compound & space group & functional & result & lab value \\
\hline
orthorhombic P$_2$S & C222$_1$, No. 20 & r2SCAN+rVV10 & density 2.17 g/cm³; energy above competing phases 122 meV/atom; cohesive energy 3.39 eV/atom & - \\
orthorhombic arsenic dioxide (AsO$_2$) & Pnma, No. 62 & HSE06 & theoretical band gap 5.64 eV & - \\
monoclinic niobium oxydibromide (NbOBr$_2$) & C2, No. 5 & r2SCAN+rVV10 & theoretical band gap 1.07 eV & - \\
cubic LiFeSb & F$\bar{4}$3m, No. 216 & r²SCAN & net magnetic moment 0.00 μB/atom & - \\
cubic calcium scandium oxide (CaSc$_2$O$_4$) & Fd$\bar{3}$m, No. 227 & HSE06 & theoretical least direct gap 5.81 eV; density 3.46 g/cm³ & CaSc2O4 (Pnma): density 3.89 g/cm³ \\
hexagonal rhenium triboride (ReB$_3$) & P$\bar{6}$m2, No. 187 & r²SCAN & formation energy -0.32 eV/atom & - \\
monoclinic CsGaSe$_2$ & C2/c, No. 15 & r²SCAN & theoretical band gap 2.96 eV & - \\
trigonal strontium dihydroxide (Sr(OH)$_2$) & P$\bar{3}$m1, No. 164 & r2SCAN+rVV10 & net magnetic moment 0.00 μB/atom & - \\
orthorhombic SiNCl & Pmmn, No. 59 & r2SCAN+D4 & formation energy -1.14 eV/atom & - \\
orthorhombic disodium disulfide (Na$_2$S$_2$) & Cmce, No. 64 & r²SCAN & net magnetic moment 0.00 μB/atom & - \\
orthorhombic CuCrF$_4$ & Cmmm, No. 65 & r2SCAN+U & net magnetic moment 0.50 μB/atom & - \\
rhombohedral nitrate of soda (NaNO$_3$) & R32, No. 155 & HSE06 & theoretical least direct gap 5.55 eV & - \\
rhombohedral Ca$_3$GeS$_4$ & R3m, No. 160 & r2SCAN+rVV10 & formation energy -1.93 eV/atom & - \\
tetragonal YbRu$_2$P$_2$ & I4/mmm, No. 139 & r²SCAN & plasma energy in r2SCAN 3.71 eV; resistivity at 300 K of a square wire 8 nm wide in r2SCAN 20.9 μΩ cm; phonon-limited resistivity at 77 K by Ziman's formula in r2SCAN 1.36 μΩ cm; rise of the phonon-limited resistivity with temperature at 300 K in r2SCAN 0.39 % per K; Drude lifetime of the electrons at 300 K in r2SCAN 31.4 fs; ratio of the highest to the lowest resistivity by direction in r2SCAN 1.67 & - \\
HfNiP & Pnma & r²SCAN & width of the hyperbolic range of photon energy 0.00 eV; chroma C* 5; lightness L* 75; redness a* 2; yellowness b* 5; least plasma energy over polarisations 2.35 eV & - \\
monoclinic Nd$_2$Ti$_3$O$_9$ & C2/m, No. 12 & r²SCAN & density 5.55 g/cm³; energy above competing phases 12 meV/atom & - \\
Rb2BiSbTe4 & P2/m & HSE06 & theoretical band gap 1.28 eV & - \\
monoclinic Te$_6$O$_{11}$Cl$_2$ & P2$_1$, No. 4 & r2SCAN+D4 & density 5.19 g/cm³; energy above competing phases 38 meV/atom & Te6O11Cl2 (Cmcm): density 5.52 g/cm³ (X-ray density) \\
hexagonal germanium oxide & - & r2SCAN, averaged at 300 K & mean hole mass 8.087 mₑ & - \\
rhombohedral ordered TlBr$_{0.5}$Cl$_{0.5}$ & R$\bar{3}$m, No. 166 & r2SCAN+rVV10 & theoretical least direct gap 2.37 eV & - \\
Na2O2 & P6/m & r2SCAN+rVV10 & density 2.23 g/cm³; energy above competing phases 94 meV/atom; cohesive energy 3.13 eV/atom & Na2O2 (hexagonal, P-62m): density 2.55 g/cm³ \\
hexagonal rhenium(VI) oxide (ReO$_3$) & P6$_3$22, No. 182 & r²SCAN & phonon-limited resistivity at 300 K 17.6 μΩ cm & ReO3 (Pm-3m): resistivity 10 μΩ cm (300 K) \\
monoclinic Li$_3$LuF$_6$ & C2, No. 5 & r2SCAN+rVV10 & theoretical band gap 7.18 eV & - \\
γ-tin(II) fluoride & - & r2SCAN with independent particles and HSE06's gap & electronic permittivity by independent particles 3.25; Abbe number 20.9; spread of the onset of absorption between polarisations 0.02 eV; absorption coefficient at 589 nm 0.00 per μm & - \\